## rhombohedral RbHg₄P₃ in R3̄m
MACE-MPA-0 (machine-learned potential) results
mean atomic volume: 27.2 Å^3/atom

## monoclinic C₈H₆Te₂ in P2₁/c, P = 1 GPa
r2SCAN+D3(BJ) results
mean atomic volume: 12.5 Å^3/atom

## trigonal AlSiSb in P3̄m1
LDA results
N(E) within ~0.2 eV of EF: 0.046 states/eV per atom

## trigonal MgGeF₆ in P3̄1c
r2SCAN results
median ħω of optical transitions: 16.14 eV

## hexagonal MgGaB₄ in P6/mmm
HSE06 results
remark: doubtful: it includes the strain energy of another functional's geometry
formation energy per atom: 0.10 eV per atom

## orthorhombic TaNi₂Pd in Pmmn
PBEsol+DMFT results
maximum PM-phase persistent d-shell moment: 0.069 μ_B
max. d-shell μ_inst: 1.031 μ_B
quasiparticle mass renormalisation: 1.201

## Ba2CdN2 in I4/mmm, on the lattice of Ba2ZnN2
rSCAN results
calculated direct gap Eg,dir: 0.330 eV

## orthorhombic AgCuHgSnSe₄ in Ama2
PBEsol results
N(E) within ~0.4 eV of EF: 0.305 states/eV per atom
ΔE relative to the I4̄ configuration: 40.24 meV atom⁻¹